{"compound": "Zn2NF", "space_group": "P212121", "method": "DFT-r2SCAN", "Eg^dir (r2SCAN starting bands) [eV]": 1.74}
{"compound": "TaCoSi", "space_group": "Pnma", "method": "r2SCAN+rVV10", "atomic volume [Å^3/atom]": 12.9}